Simulation summary

| crystal | space group | system | functional | mean atomic volume [Å³/atom] |
|---|---|---|---|---|
| CuAgPtCo | Pmm2, No. 25 | - | HSE12s | 15.0 |
| MgCd3SeTe3 | P3m1 | - | DFT-r2SCAN | 33.2 |
| CuZnPt2Mn4 | C222, No. 21 | - | DFT-PBEsol | 13.0 |
| Ir4YMg | F-43m, No. 216 | - | HSE12s | 16.9 |
| Sn4CuPt3Ba2 | P-4m2, No. 115 | +4.5% strain applied along the [001] axis | PET-OMAD-S (machine-learned potential) | 23.7 |
| SnPTe3 | R-3 | - | rev-vdW-DF2 | 31.2 |
| ditantalum silicide | I4/mcm, No. 140 | +0.8% strain applied along the [100] axis | PET-MAD-S 1.6 (machine-learned potential) | 16.0 |
| BaIr2B2 | I4/mmm | - | DFT-r2SCAN | 17.8 |